First-principles data

Compound	Symmetry	Method	Formation enthalpy [eV atom⁻¹]
Fe2IrCl8	#8	r2SCAN+U+rVV10	-0.9
NaTl2Cu2F7	#139	DFT-r2SCAN	-2.0